Calculated properties

Calculations on K2CdGeCl6 (R3) with r²SCAN yield a me* of 0.42 m0.